Formula  Symmetry  System  Functional  Remark  Isotropic ²⁷Al hyperfine coupling a [MHz]  Axial ²⁷Al hyperfine coupling b (A∥ = a + 2b) [MHz]
wurtzite AlN  P6_3mc  Na dopant on an Al site, charge 0, spin 1, about Cs symmetry, nucleus: Al with 4 N at 1.87 to 1.89 Å, 1.89 Å from the atom with the most spin, mean of 2 alike  r²SCAN on HSE06 geometries  the isotropic part lacks core polarization  -13.4  0.35